DFT results

Crystal; Symmetry; Theory; Result
Y₂Te₄SO₁₄; P-1; DFT (r2SCAN); "average partial charge on yttrium by Bader partitioning 2.34 e; average partial charge on tellurium by Bader partitioning 2.43 e; average partial charge on sulfur by Bader partitioning 4.08 e; average partial charge on oxygen by Bader partitioning -1.32 e"
TaNi15Ge4; P4/mmm; DFT (r2SCAN); "volume-normalised absorption cross-section of a small spherical particle in water over 400–700 nm 15 μm²/μm³; volume-normalised absorption cross-section of a small spherical particle in water over 700–1350 nm 2.4 μm²/μm³"